Simulation summary

SevenNet-0 (machine-learned potential) run on HfIrAg [Cmcm] (remark: doubtful: it relaxed to a cell whose proportions differ from the given one's by over 8%) finished: formation energy from the elements = -0.56 eV atom⁻¹
r²SCAN-L run on Hf2Te3SCl4 [Cm] (remark: doubtful: it includes the strain energy of another functional's geometry) finished: formation energy from the elements = -1.32 eV atom⁻¹
r2SCAN meta-GGA run on RuCrAs2 [Pmc21] (remark: doubtful) finished: formation energy from the elements = -0.33 eV atom⁻¹
HSE06 hybrid DFT run on Mg2TeS5 [C2/c] (remark: doubtful: it includes the strain energy of another functional's geometry) finished: formation energy from the elements = -0.56 eV atom⁻¹
BEEF-vdW run on GeSb4Se7 [P-3m1] finished: formation energy from the elements = -0.26 eV atom⁻¹
SG4 run on Hg4CdSe2Te3 [R3m] (remark: doubtful: it includes the strain energy of another functional's geometry) finished: formation energy from the elements = -0.19 eV atom⁻¹
r²SCAN+D3(BJ) run on C28F14O6 [P21/c] (remark: doubtful: it includes the strain energy of another functional's geometry) finished: formation energy from the elements = -0.73 eV atom⁻¹
DFT (PBEsol) run on IrCo2NiGa4 [R-3m] finished: formation energy from the elements = -0.35 eV atom⁻¹